Computed values

Task: estimate the transition-state theory on rev-vdW-DF2//r2SCAN+rVV10 result for the reaction O-WCl4* + NH3 → O-WCl3(NH2)* + HCl (co-reactant's ligand exchange; following O-H* + WCl5 → O-WCl4* + HCl; the grafted W is bonded to one O and one OH of the surface) on α-cristobalite SiO2(101) with 4.9 single silanols per nm² (1.63 nm² cell) (remark: r2SCAN+rVV10 missed its lab check on barriers; a lower path may exist; the products lie above the transition state; the saddle may be that of another motion).
Answer: log10 of the rate constant in s⁻¹ from the adsorbed state at 100 °C -4.4, log10 of the rate constant in s⁻¹ from the adsorbed state at 200 °C -0.4, log10 of the rate constant in s⁻¹ from the adsorbed state at 300 °C 2.2 and log10 of the rate constant in s⁻¹ from the adsorbed state at 400 °C 4.0